Calculated properties

Ba16Ga6O in C2, (101)-oriented surface / RPBE / adsorption energy of whole N2 in RPBE -0.82 eV
ScHf6TiN10 in P-1 / DFT (r2SCAN) / largest atomic moment 0.35 μB / magnetisation 0.00 T / lead of parallel spins over the best other order -25 meV per magnetic atom
Y3GeN2 in P63/mmc / DFT (r2SCAN) / shear modulus 82 GPa / Young's modulus 203 GPa
LaCu7In6O14 in R-3, (12-32)-oriented surface / DFT (r2SCAN) / surface energy 0.74 J/m²
ordered Bi2Te1.5Se1.5 in R3m / HSE06+D3 / volume 29.7 Å³ per atom
AuIn3O6 in P-1 / hybrid DFT (HSE06) / calculated least direct gap 2.94 eV
half-Heusler TaFeSb in F-43m / DFT (r2SCAN) / volume 17.2 Å³ per atom
BaFeO4 in Pnma / hybrid DFT (HSE06) / net moment 0.00 μB per atom